| compound | functional | remark | result |
|---|---|---|---|
| hexagonal chromium aluminum carbide (0001)/cubic LaZn(110) interface | r²SCAN+rVV10 | - | work of separation 3.20 J/m²; shortest distance across 2.41 Å; contact potential 1.60 eV |
| tin diselenide/zirconium nitride iodide heterobilayer | HSE06 with r²SCAN's spin-orbit shift | - | computed lower sheet's gap 1.17 eV; computed upper sheet's gap 1.45 eV |
| AlB2-type yttrium disilicide (10-10)/cubic barium oxide (100) interface | r²SCAN+rVV10 | this method failed a lab check: work of separation | work of separation 1.17 J/m² |
| pentatitanium trisilicide on a silicon(111) substrate | r²SCAN | - | interface energy 1.16 J/m² |